At the r2SCAN with half a core hole level, an O atom (neighbours Ga at 1.98 Å (which has 4 O), In at 2.15 Å (5 O), In at 2.22 Å (5 O), In at 2.27 Å (5 O); 2.7 Å from the defect) at an O vacancy (charge 0; the missing O was bonded to 4 In; nearest metals In at 1.5 Å, In at 2.2 Å, In at 2.2 Å, In at 2.5 Å and In at 3.7 Å) in a-InGaO (In:Ga = 3:1) (broadening width 1 eV, energies corrected to reproduce the experimental peak in ZnO) (remark: not checked against measurements; a learned potential made the glass) shows an O K-edge absorption intensity at the top of peak 1 of 2 (as a cross section) of 0.86 Mb and a X-ray absorption cross-section σ at the 2nd of 2 O K-edge peaks of 1.05 Mb.
At the r2SCAN with a full core hole level, an O atom (neighbours In at 2.09 Å (which has 5 O), In at 2.09 Å (6 O), In at 2.11 Å (6 O)) in a-InZnO (In:Zn = 5:1) (pristine structure from quench run 6, 1 eV line broadening, absolute energy scale set by the measured peak of ZnO) (remark: not checked against measurements; a learned potential made the glass) shows an O K-edge absorption intensity at the top of peak 1 of 3 (as a cross section) of 0.90 Mb, a X-ray absorption cross-section σ at the 2nd of 3 O K-edge peaks of 0.84 Mb and a σ_peak (O K-edge XAS, peak 3 of 3) of 0.46 Mb.
At the r2SCAN with a full core hole level, an O atom (neighbours Ga at 1.86 Å (which has 4 O), Ga at 2.02 Å (5 O), In at 2.12 Å (6 O), In at 2.18 Å (6 O)) in amorphous indium gallium zinc oxide with an atomic ratio of In:Ga:Zn = 3:2:1 (pristine structure from quench run 5, 1 eV line broadening, absolute energy scale set by the measured peak of ZnO) (remark: not checked against measurements; a learned potential made the glass) shows an O K-edge absorption intensity at the top of peak 1 of 2 (as a cross section) of 1.24 Mb and a X-ray absorption cross-section σ at the 2nd of 2 O K-edge peaks of 0.76 Mb.
According to LAK with a full core hole on r2SCAN geometries, an O atom (neighbours Ga at 1.85 Å (which has 4 O), Ga at 1.91 Å (3 O), Zn at 1.94 Å (4 O); 3.21 Å from the defect) at an O vacancy (charge 0; the missing O was bonded to 3 Ga; nearest metals Ga at 1.4 Å, Ga at 1.7 Å, Ga at 2.4 Å, Zn at 3.4 Å and Zn at 3.7 Å) in amorphous Ga-Zn oxide (Ga:Zn = 1:2) (1 eV broadening, energy scale calibrated to ZnO's measured peak) (remark: not checked against measurements; a learned potential made the glass; includes a lasting rearrangement of the glass) has an O K-edge absorption intensity at the top of peak 1 of 2 (as a cross section) of 1.03 Mb and a X-ray absorption cross-section σ at the 2nd of 2 O K-edge peaks of 0.99 Mb.